{"formula": "RbK2IrH6", "sg": "Fm-3m", "xc": "r2SCAN meta-GGA", "mean atomic volume [Å3/atom]": 15.3}